DFT results

Compound, Functional, Energy from the start [eV]
"SiO2: α-quartz with 2 O and 2 H added, structure 2fdd81", r²SCAN, -0.14
"Si: silicon with 1 As added and 3 Si removed, in charge state −2, structure 36f8e9", PBEsol, 0.00